Computed values

When a thin film exposing the (001) face of MoIrAl intermetallic (~11 Å thick ({10-10} of the parent hexagonal lattice)) is calculated with HSE06, the work function Φ is 5.04 eV.
When a (10-10) slab of hexagonal BaAu5 intermetallic (space group P6/mmm) (8.0-Å-thick slab) is calculated with HSE06, the work function Φ is 4.21 eV.
When a thin film exposing the (100) face of technetium phosphide (Tc2P3) (~10 Å thick, outermost P replaced by Sb) is calculated with r²SCAN, the work function Φ is 4.58 eV.
When a (1 1 0) slab of tetragonal HfZr4Ag intermetallic (space group P4/mmm) (6.6-Å-thick slab) is calculated with r²SCAN, the work function Φ is 3.79 eV.
When the (100) surface of CoSn4 (space group P4/nbm) (12.4 Å film) is calculated with GGA-PBEsol, the work function Φ is 4.17 eV.
When the (010) surface of Zr3Ti2N5 (space group Immm) (4.4 Å film) is calculated with HSE06, the work function Φ is 2.47 eV.
We ran r2SCAN+SOC on a (1 1 1) slab of cubic hafnium zirconium nitride (Hf6Zr2N) (space group Fm-3m) (5.1-Å-thick slab) and found that its work function Φ is 4.32 eV.
We ran MS-PBEl on a (1 0 0) slab of orthorhombic Ta2Si (ditantalum silicide) (space group Pnma) (13.4-Å-thick slab) and found that its work function Φ is 3.60 eV.